Simulation summary

Calculations on Ti on Si's site next to interstitial C in 4H-SiC in P63mc (in its lowest form at each charge) with DD-r2SCAN (remark: not checked against measurements) yield a relaxation volume ΔV_rel of the +2 charge state, Fermi energy at the valence band edge of 14.5 Å3, a relaxation volume at charge +2, Fermi level at the bottom of the conduction band of 15.5 Å3, a strain derivative of the defect formation energy, dE_f/dε, for biaxial tension in the (001) plane, q = +2, E_F at the VBM of -631 meV/%, a lowest slope of formation energy vs. tensile strain among defect orientations, uniaxial stress along [100], charge +2, Fermi level at the valence band maximum of -272 meV/% and a max. dE_f/dε over orientations (uniaxial stress ∥ [100], tensile ε > 0, q = +2, E_F = E_VBM) of -211 meV/%. Calculations on the Mg-Si pair (Mg_Hf–Si_Hf) in monoclinic hafnium oxide (ground-state configuration in each charge state) with hybrid DFT (HSE06) (remark: not checked against measurements) yield a relaxation volume ΔV_rel of the -2 charge state, Fermi energy at the valence band edge of 0.9 Å3, a relaxation volume at charge -2, Fermi level at the bottom of the conduction band of 0.8 Å3, a strain derivative of the defect formation energy, dE_f/dε, for biaxial tension in the (001) plane, q = -2, E_F at the VBM of 120 meV/% and a strain derivative of the defect formation energy under uniaxial tension along [100], charge state -2, Fermi level at the VBM of -11 meV/%. With r2SCAN (VASP), we obtain for O substituting for C at an intrinsic stacking fault (ISF) on (111) in carbon in #227 (in the q = 0 charge state) a relaxation volume far from the fault of 4.1 Å3.